Computed values

ZrTiSi4 (F222), Nb substituting for Zr, 1 in 6; PBEsol; ΔE_sub -0.2 eV
Ta2WMoN4 (P-6m2, no. 187), Pb_W, 1-in-4 replacement; SevenNet-l3i5 (machine-learned potential); ΔE_sub 3.7 eV
W3GeSi5 (Fmm2, no. 42), Mo_W (next to 1 Ge and 9 Si), 1-in-9 replacement; PET-OMat-S (machine-learned potential); ΔE_sub -0.5 eV
hcp cobalt metal, Pt_Co, 1-in-36 replacement; MACE-MPA-0 (machine-learned potential); ΔE_sub -0.1 eV
Sn2SiGe3 (P3m1), Bi substituting for Sn (next to 3 Ge and 1 Sn), 1 in 12; PBE (remark: doubtful); ΔE_sub 0.7 eV
nickel disilicide (Fm-3m, no. 225), Co_Ni, 1-in-8 replacement; LDA; ΔE_sub -0.8 eV
InGaAl2N4 (P-42m), Si substituting for Al, 1 in 8; PET-OMat-S (machine-learned potential); ΔE_sub 0.9 eV
GeSi4 (Cm, no. 8), Al_Si (site 1 of 8), 1-in-24 replacement; PBEsol (remark: doubtful: it includes the strain energy of another functional's geometry); ΔE_sub 0.8 eV
Ga2SbAs (Pmm2), Te substituting for As (site 2 of 2), 1 in 6; SevenNet-l3i5 (machine-learned potential); ΔE_sub 0.1 eV
tin monocarbide (P3m1, no. 156), O_C (site 1 of 3), 1-in-12 replacement; PBE; ΔE_sub -1.9 eV
LaYTa2O8 (P2, no. 3), W_Ta (site 1 of 2), 1-in-4 replacement; PBE (remark: doubtful: it includes the strain energy of another functional's geometry); ΔE_sub 3.7 eV
Ge3Si3N8 (P-6, no. 174), B_Si, 1-in-6 replacement; MACE-MPA-0 (machine-learned potential); ΔE_sub 2.2 eV
Mg7ZnO8 (P2/m, no. 10), F_O (site 4 of 4), 1-in-16 replacement; PBE+D3(BJ) (remark: doubtful: it includes the strain energy of another functional's geometry); ΔE_sub 2.2 eV
Ge2SiC (R3m, no. 160), Ga_Si, 1-in-7 replacement; PBE (remark: doubtful: it includes the strain energy of another functional's geometry); ΔE_sub 0.3 eV
SrScB4C4 (P4/m, no. 83), W_Sc, 1-in-4 replacement; PBE (remark: doubtful: it includes the strain energy of another functional's geometry); ΔE_sub 4.8 eV
ZrNbC2 (R-3m, no. 166), Mn_Nb, 1-in-7 replacement; PBEsol; ΔE_sub 2.9 eV
Ta2Nb3C5 (R-3m, no. 166), W_Ta, 1-in-8 replacement; PBE; ΔE_sub 1.7 eV
CdTiCl6, Hf_Ti in a sheet, 1-in-4 replacement; r2SCAN (remark: doubtful: it includes the strain energy of another functional's geometry); ΔE_sub -1.8 eV
MnBi2Te4 (R-3m), Cu substituting for Mn, 1 in 4; MACE-MPA-0 (machine-learned potential) (remark: doubtful: it includes the strain energy of another functional's geometry); ΔE_sub 0.4 eV
Ge5Si (P3m1, no. 156), B_Si, 1-in-4 replacement; PET-OMat-S (machine-learned potential); ΔE_sub 0.9 eV
SnSi4C5 (P3m1, no. 156), Ge_Sn, 1-in-4 replacement; SevenNet-l3i5 (machine-learned potential); ΔE_sub -1.7 eV
TaSiC2 (P63mc, no. 186), Al_Si, 1-in-8 replacement; PBE; ΔE_sub -0.4 eV
NaGa4 (I4/mmm, no. 139), W_Na, 1-in-5 replacement; PBEsol; ΔE_sub 3.1 eV
Sc3GaAl2N6 (P1, no. 1), In_Al (site 1 of 2), 1-in-4 replacement; PBEsol; ΔE_sub 2.8 eV
Ti3CN2 (P-1, no. 2), F_N (site 3 of 3), 1-in-12 replacement; LDA (remark: doubtful: it includes the strain energy of another functional's geometry); ΔE_sub -0.3 eV
rock-salt InN (Fm-3m), W substituting for In, 1 in 16; PBEsol; ΔE_sub 1.4 eV
In3AlO6 (R3, no. 146), Hg_In (site 3 of 3), 1-in-12 replacement; r2SCAN; ΔE_sub 5.2 eV
Hf3TaNb2N6 (P3m1, no. 156), substitutional vanadium on the Hf site (site 1 of 3), 1-in-12 replacement; MACE-MPA-0 (machine-learned potential); ΔE_sub 1.9 eV
byströmite (magnesium antimonate), N_O (site 1 of 2), 1-in-24 replacement; PBE (remark: doubtful: it includes the strain energy of another functional's geometry); ΔE_sub 4.2 eV
MoNbS2Se2 (P-6m2, no. 187), Cl_Se, 1-in-8 replacement; PBE+D3(BJ); ΔE_sub -1.2 eV
ZrTiCSe (R3m, no. 160), P_Se, 1-in-7 replacement; SevenNet-l3i5 (machine-learned potential); ΔE_sub 0.1 eV
CdInAlO4 (Imma), Sb substituting for Cd, 1 in 4; PET-MAD-S 1.6 (machine-learned potential); ΔE_sub 1.8 eV